Simulation summary

| Compound | Symmetry | Case | Method | Remark | Result |
|---|---|---|---|---|---|
| γ2-Mn5Al8 | R3m | (11-20) surface | r2SCAN | - | workfunction 4.31 eV |
| orthorhombic Rb$_2$HgH$_4$(001) | Cmcm | - | r2SCAN | perhaps lowered by a distortion | surface formation energy 0.20 J/m2 |
| Li2MnC | P6/mmm | - | r2SCAN | - | mean atomic volume 12.4 Å³/atom |
| Gd8V7O24 | P-1 | - | r2SCAN | - | net magnetic moment μ 1.15 μ_B/atom |
| monoclinic LiAg$_3$O$_4$ | P2$_1$/c | - | r2SCAN | - | calculated direct band gap 0.68 eV |
| cubic AgMoO$_3$ | Pm$\bar{3}$m | - | r2SCAN, harmonic | - | r2SCAN frequency of the lowest optical mode at Γ (negative values denote imaginary frequencies) 96 cm^-1; frequency of the top phonon branch at Γ at the r2SCAN level, ignoring LO-TO splitting 577 cm^-1; r2SCAN minimum phonon frequency ω$_{min}$ over cell-doubling modes (< 0 if imaginary) -96 cm^-1; largest imaginary phonon frequency (r2SCAN, given as negative, 0 if none) -96 cm^-1; r²SCAN maximum phonon frequency ω$_{max}$ 828 cm^-1 |
| Zr2TlC | P63/mmc | - | r2SCAN | - | calculated band gap E$_g$ 0.00 eV |
| cubic FeRuRhGe | F$\bar{4}$3m | - | r2SCAN | - | largest atomic magnetic moment 3.32 μ_B; saturation magnetisation μ_0M_s 1.01 T; magnitude of the spin polarization at the Fermi level 43 %; magnetic energy difference ΔE = E$_{other}$ − E$_{FM}$ (lowest-energy other order) 147 meV per magnetic atom |
| Fe2TiSi | Fm-3m | interstitial C | PBEsol | may include the filling of a band | binding energy E$_b$ of one inserted C atom -3.51 eV |
| RhPd3Bi8 | R-3 | (3-1-21) surface | r2SCAN+rVV10 | perhaps lowered by a distortion | surface formation energy 0.81 J/m2 |
| tetragonal Ca$_8$Sb$_5$O$_2$I | I422 | - | r2SCAN | - | mean atomic volume 29.2 Å³/atom |
| orthorhombic K$_2$Si$_2$O$_5$ (potassium disilicate) | Pccn | - | HSE06 | - | Raman scattering efficiency of the strongest peak above 50 cm⁻¹ (HSE06) 10.0 10⁻⁹ per cm and steradian; sum of HSE06 scattering efficiencies of all Raman peaks above 50 cm⁻¹ excluding longitudinal optical phonons 54.7 10⁻⁹ per cm and steradian; integrated intensity of the strongest Raman mode normalized to the total spectral area, calculated with HSE06 18 %; maximum phonon frequency ω$_{max}$ at Γ (HSE06, no NAC) 1174 cm^-1 |